First-principles data

Formula, Space group, Theory, Result
Sr2CrSbO6, C2/m, r²SCAN+U shifted to the HSE06 gap, onset of direct absorption at 1 per μm 3.99 eV; calculated onset above band gap 0.59 eV; onset of direct absorption at 10 per μm 5.46 eV; direct absorption at 589 nm 0.00 per μm; efficiency of an ideal solar cell 0.5 μm thick by direct absorption 0.4 %
ZrIr5, #65, r²SCAN, unscreened plasma energy of free electrons 5.31 eV; least unscreened plasma energy over polarisations 3.81 eV; lowest plasmon 13.79 eV; plasmonic quality −ε1/ε2 at 633 nm 0.15; sunlight absorbed by an opaque piece 33 %; daylight through a 10 nm film 13 %
C5H7N3OS2, #2, r²SCAN+rVV10, elastic constant (C45) 3.0 GPa; elastic constant (C46) 3.5 GPa; elastic constant (C56) -1.2 GPa
YbMgCd2, #225, r²SCAN, unscreened plasma energy of free electrons 4.53 eV; lowest plasmon 10.23 eV; plasmonic quality −ε1/ε2 at 633 nm 0.27; sunlight absorbed by an opaque piece 32 %; daylight through a 10 nm film 27 %; mean interband ε2 from 800 to 2500 nm 51
Ta2PdS5, #63, r²SCAN+rVV10, permittivity at 633 nm (ε1) 9.9; permittivity at 633 nm (ε2) 6.9
ZrMnGa2, #123, r²SCAN, plasma frequency 3.46 eV; rms Fermi velocity 4.55 ×10⁵ m/s; resistivity times mean free path 21.0 ×10⁻¹⁶ Ω m²; lowest plasma frequency 3.27 eV; highest plasma frequency 3.55 eV; resistivity times mean free path along best axis 19.7 ×10⁻¹⁶ Ω m²
ZnNiOS, P63mc, r²SCAN, nearest neighbours (Zn–O) 1.86 Å; nearest neighbours (Ni–O) 2.11 Å; nearest neighbours (Zn–S) 2.34 Å
Nb2WSe2S4, Cm, HSE, calculated band gap 0.00 eV
La4SbTe3, I4/mmm, r²SCAN+rVV10, reflectance (450 nm) 25 %; reflectance (550 nm) 21 %; reflectance (633 nm) 22 %; reflectance (650 nm) 21 %
CaCoRuO6, P312, r²SCAN+U, "electrons per atom (filled shells, Co 3d) 7.1; band centre from the valence band top (filled shells, Co 3d) -2.69 eV; electrons per atom (filled shells, Ru 4d) 5.3; band centre from the valence band top (filled shells, Ru 4d) -5.27 eV; electrons per atom (filled shells, O 2p) 4.8; band centre from the valence band top (filled shells, O 2p) -3.32 eV"
Li3Cr2TiSe6, C2/m, r²SCAN, net magnetic moment 0.58 μB/atom
Ca3Th2UN6, #12, r²SCAN, formation energy -1.59 eV/atom